Simulation summary

formula, symmetry, system, method, result
ZnS, -, "(110) film, about 10 Å thick, with Te for the outermost S", PBEsol, mean nearest-neighbor separation 2.324 Å; vertical distance between the top and bottom atoms 8.710 Å; nearest-neighbor distance between a substituted site and the rest of the film 2.500 Å
ordered In0.4Al0.6Sb, R3m, "(11-20) surface plane, 6.8-Å-thick slab", PBE, mean nearest-neighbor separation 2.721 Å; film thickness t from the outermost nuclear positions 5.272 Å; shortest nearest-neighbor distance 2.669 Å
Si2N2O, Cmc21, "(010) surface, 8.3 Å film", PBEsol, mean nearest-neighbor separation 1.649 Å; film thickness t from the outermost nuclear positions 6.964 Å; shortest nearest-neighbor distance 1.610 Å
InSb, -, "(10-10) film, about 12 Å thick, with P for the outermost Sb", PBEsol, mean nearest-neighbor separation 2.670 Å; vertical distance between the top and bottom atoms 8.988 Å; nearest-neighbor distance between a substituted site and the rest of the film 2.465 Å
CsCl-type TlI, Pm-3m, "(110) surface, 14.9 Å film", r²SCAN, mean nearest-neighbor separation 3.577 Å; film thickness t from the outermost nuclear positions 11.95 Å; shortest nearest-neighbor distance 3.516 Å
γ-TiCu, -, "(001) surface plane, 17.5-Å-thick slab", r²SCAN, mean nearest-neighbor separation 2.576 Å; film thickness t from the outermost nuclear positions 15.74 Å; shortest nearest-neighbor distance 2.538 Å
Cu2GeSe3, Cc, "(010) surface, 17.9 Å film", r²SCAN, mean nearest-neighbor separation 2.375 Å; film thickness t from the outermost nuclear positions 16.26 Å; shortest nearest-neighbor distance 2.328 Å
Ti3Pt3Ge2Si, P3m1, "(11-20) surface plane, 8.4-Å-thick slab", PBE, mean nearest-neighbor separation 2.510 Å; film thickness t from the outermost nuclear positions 6.598 Å; shortest nearest-neighbor distance 2.425 Å
Hf2CN, C2/m, "(010) surface plane, 6.5-Å-thick slab", PBE, mean nearest-neighbor separation 2.146 Å; film thickness t from the outermost nuclear positions 4.853 Å; shortest nearest-neighbor distance 2.114 Å
Ba2Sn, Pnma, "(010) surface plane, 11.4-Å-thick slab", PBE, mean nearest-neighbor separation 3.475 Å; film thickness t from the outermost nuclear positions 9.339 Å; shortest nearest-neighbor distance 3.418 Å
In4GaP3Sb2, R3m, "(11-20) surface plane, 8.5-Å-thick slab", PBEsol, mean nearest-neighbor separation 2.544 Å; film thickness t from the outermost nuclear positions 7.739 Å; shortest nearest-neighbor distance 2.373 Å
anti-PbCl2-type dirubidium sulfide, -, "(010) surface plane, 10.1-Å-thick slab", PBEsol, mean nearest-neighbor separation 3.157 Å; film thickness t from the outermost nuclear positions 8.460 Å; shortest nearest-neighbor distance 3.125 Å
PdSe2, Pa-3, "(100) surface, 12.4 Å film", PBEsol, mean nearest-neighbor separation 2.460 Å; film thickness t from the outermost nuclear positions 10.85 Å; shortest nearest-neighbor distance 2.402 Å
WGeSi, -, "thin (010)-oriented layer, t_film ≈ 8 Å, surface ∥ parent {001}_tet, C replacing the outermost Ge", PBE, mean nearest-neighbor separation 2.304 Å; vertical distance between the top and bottom atoms 6.674 Å; nearest-neighbor distance between a substituted site and the rest of the film 1.909 Å
InAl4P3As2, R3m, "(11-20) surface plane, 4.0-Å-thick slab", PBE, mean nearest-neighbor separation 2.357 Å; film thickness t from the outermost nuclear positions 2.674 Å; shortest nearest-neighbor distance 2.303 Å
CuNbO3, C2/m, "(100) surface plane, 10.2-Å-thick slab", PBE, mean nearest-neighbor separation 1.876 Å; film thickness t from the outermost nuclear positions 9.276 Å; shortest nearest-neighbor distance 1.800 Å
Ti2PBr, P-6m2, "(11-20) surface plane, 8.4-Å-thick slab", PBE, mean nearest-neighbor separation 2.479 Å; film thickness t from the outermost nuclear positions 7.592 Å; shortest nearest-neighbor distance 2.385 Å
rocksalt stannous selenide, -, "(001) surface plane, 9.0-Å-thick slab", PBE, mean nearest-neighbor separation 2.925 Å; film thickness t from the outermost nuclear positions 5.892 Å; shortest nearest-neighbor distance 2.904 Å
rocksalt lutetium monosulfide, -, "(001) surface plane, 15.9-Å-thick slab", PBEsol, mean nearest-neighbor separation 2.589 Å; film thickness t from the outermost nuclear positions 13.64 Å; shortest nearest-neighbor distance 2.493 Å
ScInSe3, P3m1, "sheet, 1 layer", r²SCAN+D3(BJ), mean nearest-neighbor separation 2.577 Å; vertical distance between the top and bottom atoms 6.641 Å; lattice constant a 3.990 Å
2H-LiNbS2, -, "(11-20) surface plane, 6.7-Å-thick slab", PBEsol, mean nearest-neighbor separation 2.415 Å; film thickness t from the outermost nuclear positions 5.220 Å; shortest nearest-neighbor distance 2.366 Å
In5GaTeSe5, -, two-dimensional crystal, PBEsol, mean nearest-neighbor separation 2.615 Å; vertical distance between the top and bottom atoms 5.551 Å; lattice constant a 3.991 Å; lattice parameter b 20.75 Å; average distance from Se to its 3 nearest neighbors 2.622 Å; average distance from Te to its 3 nearest neighbors 2.748 Å
TaVO5, P21/m, "(010) surface plane, 9.3-Å-thick slab", PBEsol, mean nearest-neighbor separation 1.788 Å; film thickness t from the outermost nuclear positions 8.527 Å; shortest nearest-neighbor distance 1.587 Å
Hf2TiN3, I4/mmm, "(001) surface, 13.5 Å film", PBE, mean nearest-neighbor separation 2.173 Å; film thickness t from the outermost nuclear positions 11.32 Å; shortest nearest-neighbor distance 2.075 Å
PdNi, C2/m, "(100) surface plane, 8.7-Å-thick slab", PBE, mean nearest-neighbor separation 2.535 Å; film thickness t from the outermost nuclear positions 6.662 Å; shortest nearest-neighbor distance 2.461 Å
TiWO5, Pmn21, "(100) surface, 3.8 Å film", PBE, mean nearest-neighbor separation 1.779 Å; film thickness t from the outermost nuclear positions 3.111 Å; shortest nearest-neighbor distance 1.719 Å
In4AlP2As3, C2, "(100) surface plane, 18.7-Å-thick slab", PBEsol, mean nearest-neighbor separation 2.506 Å; film thickness t from the outermost nuclear positions 18.54 Å; shortest nearest-neighbor distance 2.375 Å
NiAsSe, P213, "(001) surface, 11.8 Å film", PBE, mean nearest-neighbor separation 2.394 Å; film thickness t from the outermost nuclear positions 10.31 Å; shortest nearest-neighbor distance 2.342 Å
CoAlO3, R-3, "(11-20) surface plane, 9.6-Å-thick slab", PBEsol, mean nearest-neighbor separation 1.844 Å; film thickness t from the outermost nuclear positions 9.049 Å; shortest nearest-neighbor distance 1.781 Å
PtSeTe, P3m1, "(11-20) surface plane, 9.8-Å-thick slab", PBE, mean nearest-neighbor separation 2.530 Å; film thickness t from the outermost nuclear positions 8.054 Å; shortest nearest-neighbor distance 2.435 Å
TiVSi4, Amm2, "(010) surface plane, 6.9-Å-thick slab", PBEsol, mean nearest-neighbor separation 2.440 Å; film thickness t from the outermost nuclear positions 5.567 Å; shortest nearest-neighbor distance 2.379 Å
ordered Hf0.5Ti0.5O2, C2/m, "(110) surface plane, 7.2-Å-thick slab", PBEsol, mean nearest-neighbor separation 1.883 Å; film thickness t from the outermost nuclear positions 5.961 Å; shortest nearest-neighbor distance 1.782 Å